Simulation summary

According to HSE06 hybrid DFT, GaInPAs (Pmm2) ([001] axis strained uniaxially by -2.4%) has a computed direct band gap of 1.208 eV.
According to HSE06+D3(BJ), BiYO₂I₂ (P4mm) has a computed direct band gap of 3.189 eV.
According to DFT (PBEsol), the aluminum gallium arsenide AlGa₄As₅ (R3m) has a computed direct band gap of 0.591 eV. In experiments on Al0.2Ga0.8As (alloy, F-43m), the band gap is 1.7 eV (film, host layers of quantum well solar cell).
According to DFT-LDA, CsI (P63/mmc) has a computed direct band gap of 3.776 eV. As measured, CsI (B2 (CsCl-type), Pm-3m) has a band gap of 6.3 eV.
According to HLE17, zinc-blende BeSe (under biaxial strain of -2.4% in the (111) plane) has a computed direct band gap of 5.218 eV. When unstrained BeSe (zincblende, F-43m) is measured, the smallest direct gap is 5.5 eV (direct gap at zone centre).
At the optB86b-vdW level, Co₄P₄SeS₃ (R3) (under biaxial strain of +1.2% in the (101̄0) plane) shows a computed direct band gap of 1.211 eV.
At the AK13 level, SiGe3 (R3m) (-1.5% biaxial strain in the (0001) plane) shows a computed direct band gap of 1.390 eV.
At the HSE06 hybrid DFT level, Ga₄InP₂As₃ (R3m) (+2.4% (0001) biaxial strain, out-of-plane dimension fixed) shows a computed direct band gap of 1.028 eV, an E_strain of 14.36 meV atom⁻¹ and a mean biaxial stress (tension positive) of 3.952 GPa.